praseodymium orthogallate(100) surface [No. 62]; band alignment in G0W0 (on r2SCAN's bands) (remark: about 0.7 eV more on a face of like energy; 4f levels left out); electron barrier height Φe from rutile-phase TiO2 for the most stable surface in G0W0: 2.70 eV